Relaxed structures from a DFT study of Te on Sb's site at the Sb core of the 30° Shockley partial in AlSb (F-43m)

They can include metastable forms and reference structures, such as a clean host or a free molecule. Learned potentials proposed many of the starting structures, and made any amorphous part.

The defect in the dipole's cell (Al288Sb287Te, charge -1), relaxed in r2SCAN:
576
Lattice="23.3494 -21.4254 1.0394 22.1577 21.4254 -0.9375 0 0 17.4789" pbc="T T T"
Sb 13.615 10.244 -0.402
Al 16.156 11.127 -0.264
Al 31.303 11.174 -0.326
Sb 18.727 6.677 -0.213
Sb 26.317 6.676 -0.179
Al 21.257 7.561 -0.177
Al 28.831 7.57 -0.237
Sb 21.235 10.237 -0.19
Sb 28.801 10.245 -0.239
Al 23.762 11.128 -0.184
Sb 16.186 13.81 -0.234
Al 18.726 14.695 -0.155
Al 26.295 14.701 -0.172
Al 18.789 4.001 -0.14
Al 26.388 4.003 -0.121
Sb 23.772 13.805 -0.143
Sb 18.794 17.372 -0.062
Sb 26.339 17.377 -0.089
Al 21.333 18.279 -0.034
Al 16.427 0.444 0.059
Sb 13.92 -0.468 0.164
Al 14.1 -3.137 0.296
Al 29.272 -3.119 0.251
Sb 31.915 -7.564 0.419
Sb 34.466 -3.911 0.415
Al 11.638 -6.674 0.52
Al 34.447 -6.616 0.522
Sb 11.599 -3.993 0.564
Sb 9.137 -7.59 0.654
Al 6.704 -3.151 0.796
Al 37.027 -3.067 0.91
Sb 6.906 -0.474 0.956
Al 4.405 0.456 1.033
Sb 44.883 -0.466 1.171
Al 42.391 0.447 1.235
Sb 4.631 3.129 1.317
Sb 37.192 -0.406 1.368
Al 7.194 3.998 1.392
Sb 7.248 6.683 1.485
Al 37.579 4.079 1.616
Sb 37.622 6.741 1.654
Al 9.797 7.542 1.694
Sb 12.408 3.038 1.835
Sb 35.072 3.26 1.808
Al 32.588 7.629 1.803
Sb 32.57 10.29 1.83
Al 12.347 11.168 1.758
Sb 14.903 6.662 1.869
Sb 30.097 6.684 1.937
Sb 17.43 10.238 1.934
Al 14.939 3.975 1.957
Al 30.16 4.007 2.002
Sb 22.529 6.672 2.015
Al 17.439 7.557 1.958
Al 25.05 7.561 2.006
Sb 25.02 10.234 1.997
Al 19.964 11.126 1.992
Al 27.538 11.126 1.957
Sb 19.984 13.805 2.031
Sb 27.536 13.798 2
Sb 32.741 -0.454 2.117
Sb 20.077 3.113 2.063
Sb 27.655 3.109 2.067
Al 22.598 3.998 2.077
Al 22.514 14.7 2.05
Sb 22.572 17.377 2.142
Al 25.1 18.288 2.119
Sb 17.731 -0.454 2.241
Sb 25.306 -0.459 2.214
Al 20.234 0.442 2.212
Al 27.815 0.436 2.178
Al 12.589 0.387 2.349
Sb 20.401 -18.299 2.396
Al 22.923 -17.394 2.36
Sb 22.995 -14.718 2.441
Al 22.993 -6.689 2.446
Sb 22.932 -4.016 2.37
Al 17.866 -3.125 2.389
Al 25.453 -3.13 2.377
Al 17.975 -13.805 2.504
Al 25.523 -13.824 2.452
Sb 17.98 -11.136 2.53
Sb 25.55 -11.147 2.481
Al 28.083 -10.264 2.528
Al 20.497 -10.249 2.482
Sb 20.474 -7.577 2.461
Sb 28.076 -7.586 2.498
Al 15.42 -6.698 2.537
Sb 15.366 -4.028 2.478
Sb 30.567 -4.013 2.477
Al 33.092 -3.078 2.53
Al 12.931 -10.261 2.65
Al 30.608 -6.691 2.579
Al 35.054 0.72 2.617
Sb 33.169 -11.184 2.685
Sb 12.911 -7.594 2.668
Sb 35.718 -7.558 2.739
Al 10.391 -3.105 2.834
Al 7.889 -6.727 2.868
Al 38.268 -6.703 2.98
Sb 7.91 -4.069 2.955
Sb 38.326 -4.023 3.07
Al 40.889 -3.146 3.171
Sb 3.115 -0.452 3.202
Al 8.138 0.451 3.184
Al 0.613 0.453 3.277
Sb 41.146 -0.476 3.401
Al 38.65 0.397 3.505
Sb 10.482 -0.584 3.594
Sb 8.458 3.106 3.59
Sb 38.803 3.099 3.75
Al 11.047 3.904 3.94
Sb 11.068 6.612 3.913
Al 36.366 7.623 3.852
Al 33.869 4.183 4.003
Sb 33.829 6.823 3.994
Al 13.603 7.545 4.026
Sb 13.613 10.243 3.969
Al 31.31 11.137 4.042
Al 28.833 7.566 4.128
Sb 28.799 10.236 4.129
Al 16.152 11.132 4.107
Sb 16.177 13.818 4.139
Sb 16.266 3.097 4.171
Sb 31.427 3.108 4.174
Al 18.789 4 4.229
Al 26.386 3.996 4.246
Sb 18.727 6.675 4.156
Sb 26.319 6.67 4.187
Al 21.256 7.56 4.193
Sb 21.233 10.235 4.178
Al 23.758 11.126 4.186
Sb 23.767 13.802 4.226
Al 18.718 14.698 4.219
Al 26.287 14.699 4.197
Al 31.522 0.411 4.326
Sb 23.875 3.106 4.27
Sb 18.777 17.375 4.319
Sb 26.329 17.375 4.285
Al 21.315 18.282 4.339
Sb 21.529 -0.454 4.399
Sb 29.023 -0.462 4.407
Al 16.505 0.432 4.439
Al 24.034 0.435 4.386
Sb 24.171 -18.293 4.536
Al 26.711 -17.394 4.548
Al 21.657 -3.125 4.543
Sb 14.024 -0.478 4.506
Al 19.146 -17.402 4.597
Sb 26.786 -14.715 4.636
Al 21.734 -13.825 4.633
Sb 24.263 -7.582 4.639
Al 19.208 -6.69 4.645
Sb 19.149 -4.019 4.571
Sb 26.734 -4.025 4.584
Al 29.258 -3.124 4.627
Sb 19.216 -14.722 4.672
Al 29.329 -13.835 4.704
Sb 21.754 -11.148 4.663
Sb 29.363 -11.149 4.726
Al 16.72 -10.252 4.724
Al 24.278 -10.258 4.662
Sb 16.697 -7.585 4.708
Al 26.791 -6.7 4.668
Al 14.114 -3.149 4.678
Sb 14.209 -11.145 4.81
Al 31.903 -10.257 4.845
Sb 31.918 -7.561 4.788
Sb 34.483 -3.909 4.779
Al 11.674 -6.778 4.905
Al 34.452 -6.615 4.888
Sb 11.652 -4.132 4.93
Sb 9.147 -7.628 5.023
Al 6.685 -3.131 5.158
Al 35.111 0.72 5.232
Al 37.066 -3.1 5.259
Sb 6.803 -0.446 5.32
Al 4.331 0.467 5.426
Sb 44.836 -0.459 5.548
Al 42.333 0.446 5.632
Sb 37.423 -0.473 5.716
Sb 4.614 3.137 5.695
Al 7.177 4.014 5.764
Sb 7.24 6.694 5.865
Al 37.605 4.083 5.951
Sb 37.629 6.743 6.015
Sb 35.115 3.236 6.132
Al 9.793 7.544 6.061
Al 12.344 11.17 6.127
Sb 12.393 3.017 6.186
Sb 14.897 6.647 6.234
Al 32.581 7.627 6.21
Sb 32.57 10.282 6.219
Al 14.933 3.956 6.316
Al 30.149 4.006 6.34
Sb 30.089 6.681 6.308
Al 17.434 7.549 6.325
Sb 17.426 10.231 6.3
Al 27.534 11.112 6.325
Sb 20.088 3.113 6.429
Sb 27.645 3.106 6.437
Al 22.606 3.999 6.446
Sb 22.532 6.672 6.383
Al 25.052 7.556 6.372
Sb 25.015 10.228 6.366
Al 19.96 11.119 6.36
Sb 19.98 13.796 6.398
Sb 27.523 13.781 6.366
Al 22.508 14.693 6.418
Sb 32.958 -0.392 6.471
Sb 22.559 17.369 6.507
Al 25.08 18.283 6.484
Sb 17.809 -0.464 6.608
Sb 25.275 -0.464 6.6
Al 20.291 0.445 6.582
Al 27.773 0.433 6.576
Al 22.91 -17.393 6.731
Sb 22.928 -4.019 6.742
Al 25.447 -3.134 6.749
Al 12.651 0.366 6.66
Sb 20.385 -18.298 6.77
Sb 22.989 -14.715 6.812
Al 25.519 -13.821 6.821
Sb 20.473 -7.578 6.833
Al 22.991 -6.691 6.817
Sb 15.401 -4.051 6.839
Sb 30.591 -3.99 6.843
Al 17.895 -3.135 6.758
Al 17.98 -13.804 6.87
Sb 17.981 -11.136 6.9
Sb 25.55 -11.142 6.851
Al 28.085 -10.257 6.901
Al 20.497 -10.25 6.852
Sb 28.084 -7.576 6.868
Al 15.441 -6.72 6.907
Al 30.619 -6.674 6.947
Al 33.123 -3.042 6.888
Al 12.951 -10.325 7.025
Sb 12.957 -7.68 7.037
Sb 33.167 -11.183 7.056
Sb 35.713 -7.556 7.112
Al 7.876 -6.759 7.222
Al 10.401 -3.308 7.161
Sb 7.874 -4.101 7.311
Al 38.26 -6.699 7.36
Sb 38.306 -4.016 7.467
Al 40.866 -3.134 7.552
Sb 3.058 -0.458 7.576
Al 0.581 0.46 7.641
Al 7.985 0.464 7.556
Sb 10.369 -0.682 7.718
Sb 41.054 -0.456 7.813
Al 38.55 0.477 7.96
Sb 8.46 3.096 7.955
Sb 38.782 3.153 8.135
Al 36.372 7.592 8.231
Al 11.061 3.898 8.302
Al 33.866 4.054 8.348
Sb 11.067 6.606 8.278
Sb 13.612 10.241 8.336
Sb 33.855 6.724 8.356
Al 13.604 7.543 8.39
Al 31.299 11.144 8.412
Sb 16.276 3.103 8.531
Sb 31.39 3.132 8.534
Sb 18.731 6.678 8.523
Al 28.828 7.556 8.502
Sb 21.232 10.236 8.548
Sb 28.795 10.227 8.499
Al 16.153 11.125 8.474
Sb 16.181 13.808 8.505
Al 31.604 0.469 8.615
Sb 23.877 3.106 8.644
Al 18.799 4.004 8.592
Al 26.389 3.998 8.619
Sb 26.314 6.67 8.56
Al 21.259 7.561 8.561
Al 23.757 11.123 8.555
Sb 23.76 13.798 8.595
Al 18.72 14.693 8.584
Al 26.28 14.692 8.563
Sb 26.308 17.366 8.648
Sb 29.095 -0.453 8.745
Sb 18.782 17.37 8.678
Al 21.318 18.278 8.708
Sb 14.094 -0.491 8.802
Sb 21.525 -0.456 8.794
Al 16.556 0.442 8.767
Al 24.024 0.435 8.777
Sb 24.162 -18.289 8.906
Al 26.699 -17.383 8.92
Al 21.661 -3.128 8.919
Al 19.144 -17.393 8.975
Sb 19.212 -14.714 9.046
Sb 26.78 -14.707 9.008
Al 21.732 -13.821 9.006
Sb 21.754 -11.144 9.035
Al 24.279 -10.254 9.033
Sb 24.265 -7.578 9.01
Al 19.21 -6.696 9.023
Al 26.795 -6.694 9.038
Sb 19.154 -4.024 8.952
Sb 26.741 -4.017 8.953
Al 14.143 -3.166 9.022
Al 29.27 -3.119 8.991
Al 29.324 -13.833 9.083
Sb 29.36 -11.148 9.1
Al 16.718 -10.265 9.1
Sb 16.7 -7.596 9.089
Sb 14.21 -11.173 9.203
Al 31.901 -10.258 9.216
Sb 31.914 -7.561 9.16
Al 11.694 -6.868 9.24
Sb 11.714 -4.24 9.245
Sb 34.466 -3.909 9.154
Al 34.446 -6.614 9.262
Sb 9.141 -7.627 9.385
Al 6.659 -3.147 9.515
Al 37.028 -3.065 9.65
Sb 6.701 -0.458 9.695
Al 4.25 0.481 9.793
Sb 44.855 -0.466 9.918
Al 42.37 0.449 9.979
Sb 37.198 -0.405 10.108
Sb 4.607 3.14 10.063
Al 7.185 3.992 10.14
Sb 7.241 6.677 10.237
Al 37.58 4.079 10.363
Sb 37.622 6.741 10.41
Al 9.794 7.535 10.431
Sb 12.443 3.059 10.548
Al 32.588 7.619 10.545
Al 12.345 11.166 10.496
Sb 35.072 3.259 10.551
Sb 14.912 6.674 10.6
Sb 32.572 10.278 10.572
Sb 10.42 -0.681 10.705
Al 14.969 3.993 10.679
Al 30.159 4.002 10.744
Sb 30.095 6.678 10.679
Al 17.448 7.563 10.694
Al 25.051 7.558 10.745
Sb 17.431 10.242 10.672
Sb 25.018 10.231 10.736
Al 19.965 11.127 10.731
Al 27.536 11.118 10.692
Sb 27.53 13.788 10.729
Sb 20.082 3.113 10.8
Sb 27.654 3.107 10.809
Al 22.601 3.999 10.816
Sb 22.53 6.672 10.753
Sb 19.98 13.804 10.771
Al 22.508 14.696 10.79
Sb 32.743 -0.453 10.858
Al 12.815 0.421 10.937
Al 27.814 0.434 10.923
Sb 22.557 17.372 10.882
Al 25.08 18.281 10.855
Sb 17.766 -0.458 10.991
Sb 25.304 -0.459 10.966
Al 20.26 0.444 10.964
Sb 20.391 -18.297 11.138
Al 22.911 -17.389 11.103
Sb 22.933 -4.016 11.118
Al 17.89 -3.13 11.13
Al 25.453 -3.13 11.121
Sb 22.989 -14.713 11.183
Al 17.975 -13.806 11.249
Al 25.517 -13.819 11.195
Sb 25.546 -11.143 11.223
Al 20.497 -10.25 11.227
Sb 20.475 -7.577 11.211
Sb 28.074 -7.583 11.24
Al 22.994 -6.69 11.19
Sb 15.395 -4.043 11.212
Sb 30.566 -4.012 11.218
Sb 17.98 -11.136 11.279
Al 28.081 -10.262 11.274
Al 15.435 -6.714 11.278
Al 30.607 -6.69 11.32
Al 33.092 -3.077 11.27
Sb 33.168 -11.189 11.424
Al 12.948 -10.311 11.408
Sb 12.945 -7.659 11.43
Al 10.415 -3.28 11.359
Al 35.057 0.72 11.357
Sb 35.717 -7.56 11.478
Al 7.883 -6.746 11.586
Al 38.266 -6.704 11.72
Sb 7.894 -4.083 11.656
Sb 38.324 -4.024 11.811
Al 8.165 0.419 11.785
Al 40.887 -3.147 11.914
Sb 3.044 -0.461 11.968
Al 0.562 0.458 12.036
Sb 41.145 -0.478 12.152
Al 38.65 0.395 12.253
Sb 8.509 3.059 12.309
Sb 38.802 3.096 12.495
Sb 11.078 6.607 12.647
Al 36.365 7.628 12.612
Al 11.085 3.899 12.668
Al 33.87 4.184 12.746
Sb 33.83 6.824 12.739
Sb 13.614 10.245 12.707
Al 13.611 7.548 12.761
Al 16.154 11.134 12.847
Al 31.312 11.142 12.778
Sb 16.268 3.11 12.905
Sb 31.428 3.11 12.916
Sb 18.73 6.678 12.894
Sb 26.32 6.672 12.928
Al 21.259 7.561 12.932
Al 28.834 7.57 12.869
Sb 21.236 10.237 12.918
Sb 28.8 10.241 12.867
Al 23.761 11.127 12.925
Sb 16.177 13.819 12.879
Al 26.292 14.698 12.929
Sb 23.873 3.108 13.013
Al 18.796 4.003 12.966
Al 26.385 3.997 12.987
Sb 23.77 13.803 12.963
Al 18.719 14.698 12.961
Sb 26.335 17.375 13.009
Sb 29.026 -0.46 13.15
Al 16.475 0.444 13.143
Al 24.027 0.436 13.139
Al 31.524 0.413 13.068
Sb 18.778 17.375 13.062
Al 21.317 18.28 13.086
Sb 13.982 -0.478 13.199
Sb 21.517 -0.452 13.165
Sb 24.161 -18.29 13.278
Al 19.143 -17.402 13.342
Al 26.701 -17.386 13.293
Sb 19.145 -4.014 13.327
Sb 26.735 -4.024 13.328
Al 21.656 -3.123 13.291
Sb 19.215 -14.722 13.417
Sb 26.781 -14.709 13.38
Al 21.733 -13.825 13.378
Sb 21.754 -11.148 13.408
Al 24.278 -10.257 13.406
Sb 24.263 -7.582 13.383
Al 19.206 -6.687 13.395
Al 26.791 -6.697 13.411
Al 14.125 -3.151 13.385
Al 29.259 -3.123 13.369
Al 29.327 -13.838 13.452
Sb 29.363 -11.152 13.469
Al 16.718 -10.248 13.473
Sb 16.693 -7.578 13.464
Sb 31.918 -7.563 13.528
Sb 34.483 -3.911 13.519
Sb 14.207 -11.138 13.59
Al 31.903 -10.261 13.585
Al 11.662 -6.749 13.598
Al 34.452 -6.617 13.628
Sb 11.643 -4.084 13.579
Sb 9.144 -7.618 13.75
Al 6.692 -3.136 13.872
Al 37.065 -3.103 14
Sb 6.858 -0.449 13.994
Al 35.113 0.719 13.973
Al 4.364 0.464 14.119
Sb 44.832 -0.462 14.318
Al 42.331 0.445 14.388
Sb 4.632 3.131 14.422
Sb 37.422 -0.477 14.46
Al 7.209 3.973 14.491
Sb 7.252 6.663 14.596
Al 37.605 4.081 14.696
Sb 37.631 6.742 14.766
Al 9.799 7.535 14.798
Sb 12.42 3.054 14.938
Sb 35.115 3.236 14.874
Al 12.346 11.167 14.867
Sb 14.906 6.667 14.974
Sb 30.092 6.691 15.049
Al 32.583 7.642 14.951
Sb 17.432 10.238 15.04
Sb 32.568 10.302 14.961
Al 14.957 3.984 15.059
Al 30.15 4.014 15.081
Sb 22.531 6.673 15.124
Al 17.443 7.559 15.065
Al 25.053 7.561 15.113
Sb 25.022 10.235 15.105
Al 19.967 11.124 15.1
Al 27.541 11.126 15.064
Sb 19.989 13.802 15.138
Sb 27.535 13.799 15.102
Te 10.347 -0.637 15.249
Sb 32.961 -0.393 15.212
Sb 20.078 3.114 15.173
Sb 27.647 3.111 15.177
Al 22.6 3.998 15.188
Al 22.519 14.698 15.158
Sb 22.581 17.374 15.246
Al 25.11 18.285 15.222
Sb 25.276 -0.462 15.344
Al 20.228 0.444 15.329
Al 27.774 0.437 15.318
Sb 17.715 -0.448 15.364
Al 12.763 0.426 15.391
Sb 20.386 -18.3 15.512
Al 22.91 -17.394 15.476
Sb 22.928 -4.017 15.487
Al 17.868 -3.119 15.501
Al 25.447 -3.131 15.492
Sb 22.99 -14.717 15.555
Al 17.98 -13.802 15.614
Al 25.519 -13.821 15.567
Sb 17.982 -11.133 15.646
Sb 25.551 -11.143 15.592
Al 28.086 -10.256 15.64
Al 20.497 -10.248 15.596
Sb 20.473 -7.576 15.578
Sb 28.086 -7.575 15.607
Al 15.418 -6.693 15.649
Al 22.991 -6.69 15.56
Sb 15.365 -4.021 15.588
Sb 30.592 -3.991 15.582
Al 33.123 -3.043 15.628
Al 30.621 -6.675 15.686
Sb 33.17 -11.19 15.793
Al 12.929 -10.246 15.778
Sb 12.904 -7.575 15.799
Al 10.403 -3.236 15.803
Sb 35.714 -7.559 15.851
Al 7.89 -6.734 15.956
Sb 7.892 -4.067 16.033
Al 38.261 -6.7 16.101
Sb 38.307 -4.018 16.208
Al 8.11 0.446 16.242
Al 40.868 -3.137 16.294
Sb 3.14 -0.458 16.311
Al 0.64 0.453 16.383
Sb 41.052 -0.459 16.563
Al 38.549 0.473 16.704
Sb 8.503 3.079 16.692
Sb 38.786 3.147 16.876
Sb 11.073 6.614 17.02
Al 36.365 7.616 16.966
Al 11.084 3.91 17.067
Al 33.867 4.06 17.087
Sb 33.854 6.731 17.094
Al 13.609 7.546 17.136
Sb 16.259 3.11 17.283
Sb 31.391 3.135 17.272
Al 31.606 0.472 17.354
Sb 23.875 3.109 17.384
Sb 21.503 -0.454 17.523
Sb 29.099 -0.452 17.482
Al 24.009 0.436 17.51
Sb 24.179 -18.293 17.641
Al 19.146 -17.395 17.716
Al 26.718 -17.394 17.655
Sb 26.789 -14.716 17.745
Al 21.734 -13.823 17.747
Sb 24.269 -7.579 17.749
Sb 19.135 -4.016 17.689
Sb 26.744 -4.017 17.692
Al 21.647 -3.125 17.657
Sb 19.215 -14.717 17.786
Al 29.333 -13.84 17.81
Sb 29.364 -11.153 17.833
Sb 21.758 -11.146 17.775
Al 16.712 -10.251 17.837
Al 24.281 -10.255 17.773
Sb 16.685 -7.581 17.825
Al 19.199 -6.689 17.759
Al 26.797 -6.693 17.776
Sb 14.197 -11.141 17.935
Al 31.903 -10.261 17.953
